With DD-PBE0 on r2SCAN geometries, we obtain for an Pb atom dissolved interstitially in amorphous Al2O3 (Fermi level at mid-gap) (remark: not checked against measurements; a learned potential made the glass) a most stable charge state of 2 e.
With HSE06 on r2SCAN geometries, we obtain for an Cu atom dissolved interstitially in amorphous TiO2 (Fermi level at mid-gap) (remark: not checked against measurements; a learned potential made the glass) a most stable charge state of 2 e.